{"formula": "clean (2×2)-reconstructed GaN(000-1) with gallium adatoms", "case": "reaction GaCl(g) → GaCl* (adsorption of a growth species), 1.05 nm² cell", "xc": "rev-vdW-DF2//r²SCAN+rVV10", "remark": "not checked against measurements; a bond of the slab itself opens; includes a rearrangement of the surface", "energy of the adsorbed system relative to the separated surface and adsorbate [eV]": -2.09}
{"formula": "single Xe atom interacting with a perfect free-standing graphene monolayer", "xc": "r²SCAN+rVV10", "remark": "r2SCAN+rVV10 missed its lab check on the few such cases measured", "energy of physisorption (negative if energetically favourable) [eV]": -0.154}
{"formula": "Al(CH3)3 adsorbed on the bare Au(111) surface", "case": "coverage 0.86 per nm², intact", "xc": "rev-vdW-DF2", "remark": "the same calculation in r2SCAN+rVV10 missed its lab check; the real surface's reconstruction is left out", "adsorption energy referenced to half a gas-phase Al2Me6 dimer [eV]": -0.33}
{"formula": "α-cristobalite SiO2(101) with 4.9 NH2 per nm² and adsorbed AlCl3", "case": "coverage 0.61 per nm², intact", "xc": "r²SCAN+rVV10", "remark": "not checked against measurements; the surface is metastable, as it has a lower form", "adsorption energy per half Al2Cl6 molecule consumed, free Al2Cl6 as reference [eV]": -1.62}